crystal & space group & method & calculated bandgap [eV] & measured \\
\hline
Li$_{2}$Cd$_{3}$GeTe$_{3}$Se$_{2}$S & P1, #1 & G0W0 with spin-orbit coupling & 2.0 & - \\
CaCo$_{2}$O$_{4}$ & Fd$\bar{3}$m, #227 & HSE06 & 4.2 & - \\
CaFe$_{3}$Ti$_{4}$O$_{12}$ & R3, #146 & r²SCAN+U & 1.6 & - \\
TlAgS2 & I-42d & HSE06 & 0.4 & TlAgS2 (phase not stated): band gap 1.1 eV \\